DFT results

bare Pt(111), reaction Ru(tmm)(CO)3 → C7H5O3Ru* + H* (by C-H scission; Ru(tmm)(CO)3 = tricarbonyl(trimethylenemethane)ruthenium) at a full inhibitor layer of acetic acid (bound by AcOH → C2H3O2* + ½ H2; 7.2 per nm²), less one molecule per cell,, 1.67 nm² cell by r²SCAN+rVV10 (remark: not checked against measurements) -> reaction energy (from the separated reactants to the adsorbed products) 1.09 eV
clean (100) surface of TiN, reaction Mo(CO)6 → Mo(CO)5* + CO* at a full inhibitor layer of bis(dimethylamino)dimethylsilane (bound by SiMe2(NMe2)2 → SiC4H12N* + C2H6N*; 1.1 per nm²), supercell area of 1.78 nm² by rev-vdW-DF2//r²SCAN+rVV10 (remark: not checked against measurements) -> reaction energy (from the separated reactants to the adsorbed products) -0.04 eV
amorphous Al2O3 with 7.2 OH per nm², reaction GaCl3 → GaCl2* + Cl* at a full inhibitor layer of aniline (bound by aniline + OH* → C6H6N* + H2O; 4.5 per nm²), 1.11 nm² cell by r²SCAN+rVV10 (remark: not checked against measurements; in the adsorbed product the ligand only bridges to the surface; one patch of a glass that a learned potential made; the slab has a lower form) -> reaction energy (from the separated reactants to the adsorbed products) -0.05 eV
OH-terminated a-MoO3 (4.1 OH/nm²) as a model for molybdenum native oxide, reaction C6H6N* + H2 → aniline + H* at a full inhibitor layer of aniline (bound by aniline + OH* → C6H6N* + H2O; 2.7 per nm²), supercell area of 1.46 nm² by r²SCAN+rVV10 (remark: this method missed its lab check on layers' densities and losses; a structure isn't fully relaxed; one patch of a glass that a learned potential made) -> reaction energy (from the separated reactants to the separated products) 1.18 eV, desorption energy of the gaseous product 0.78 eV